Q: What does RPBE give for Sb substituting for Cu at the Σ9 (221)[1-10] symmetric tilt grain boundary in fcc Cu (one Sb atom per 0.39 nm² of boundary, pulled along its normal at 0 K with the lateral lattice held, 80-site bicrystal 5.1 Å across at its narrowest with boundaries 12 Å apart) (remark: not checked against measurements; usually a few % past an instability)?
A: The σ_ideal (peak normal tensile stress) is 10.1 GPa.

Task: estimate the optB88-vdW result for moly disulfide in No. 194 (2H, uniaxial tensile stress along [0001]) (remark: the same calculation in r2SCAN+rVV10 missed its lab check).
Answer: ideal tensile strength σ_ideal at the first Cauchy stress maximum 1.90 GPa

Q: What does RPBE give for Pb substituting for Al at the Σ9 (221)[1-10] symmetric tilt grain boundary in fcc Al (one Pb atom per 0.48 nm² of boundary, pulled along its normal at 0 K with the lateral lattice held, 80-site bicrystal 5.6 Å across at its narrowest with boundaries 14 Å apart) (remark: not checked against measurements; a rearranged structure's, as its atoms slid first; usually a few % past an instability)?
A: The σ_ideal (peak normal tensile stress) is 6.1 GPa.

Task: estimate the GGA-PBEsol result for a perfect crystal of C11b WSi2 (pulled normal to (112) at 0 K with the lateral lattice held and no shear, in its smallest cell, which allows no slip) (remark: not checked against measurements).
Answer: σ_ideal (peak normal tensile stress) 36.4 GPa

Q: What does r²SCAN give for aluminium arsenide in No. 216 (relaxed [100] tensile loading at a fixed hydrostatic pressure of 8 GPa, with the pressurized crystal as the stress and strain reference) (remark: not checked against measurements; in r2SCAN an instability sets in before the peak)?
A: The ideal tensile strength σ_ideal at the first Cauchy stress maximum is 31.6 GPa and the nominal tensile strain at the stress maximum is 30 %.

Task: estimate the GGA-PBEsol result for niobium trialuminide in No. 139 (D022 structure, uniaxial tension along [001] at a constant hydrostatic pressure of 8 GPa, all other stress components relaxed, stress and strain measured from the hydrostatic state) (remark: not checked against measurements; in r2SCAN an instability sets in before the peak).
Answer: ideal tensile strength σ_ideal at the first Cauchy stress maximum 40.3 GPa and nominal tensile strain at the stress maximum 27.5 %

Task: estimate the RPBE result for indium monoarsenide in No. 216 (uniaxial tension along [111] superimposed on a constant hydrostatic tensile stress of 2 GPa, other stress components relaxed, stress and strain relative to the hydrostatic state) (remark: not checked against measurements).
Answer: ideal tensile strength σ_ideal at the first Cauchy stress maximum 5.08 GPa and nominal tensile strain at the stress maximum 11.9 %